When Li3Y5S8 in R-3m, rhombohedral is calculated with r²SCAN+rVV10, the magnetic moment is 0.00 μ_B/atom.
When B20 CoSi in P213 is calculated with r²SCAN+rVV10, the magnetic moment is 0.00 μ_B/atom.
We ran DFT-PBEsol on MAX-phase Nb2GeC and found that its magnetic moment is 0.00 μ_B/atom.
We ran r²SCAN+rVV10 on CuMg2AlTe4 in Pmn21 and found that its magnetic moment is 0.00 μ_B/atom.